DFT results

| Crystal | Symmetry | Case | Functional | Calculated band gap E_g [eV] |
|---|---|---|---|---|
| RhAuSn2 | P-3m1 | - | LDA | 0.00 |
| In2PdNi | P4/mmm | sheared by +2.25% between the [001] and [100] axes | r²SCAN+SOC | 0.00 |